bare tungsten(110) versus amorphous HfO2, OH coverage 6.7 nm⁻², initial uptake of tetrakis(dimethylamido)hafnium after the inhibitor chlorotrimethylsilane (100 Pa; a full layer wherever it stays), 10 Pa precursor partial pressure; transition-state theory on rev-vdW-DF2//r²SCAN+rVV10 (no better than guessing on published processes) (remark: this method missed its lab check on sticking probabilities; first steps on ideal surfaces, not a film's selectivity; one patch of a glass that a learned potential made; this approach missed its lab check on selectivity; uptake on HfO2 is rough; uptake on W(110) may be too high); log10 of the ratio of the uptake rate on W(110) to that on HfO2 at 150 °C -11.2; log10 of the ratio of the uptake rate on W(110) to that on HfO2 at 250 °C -11.1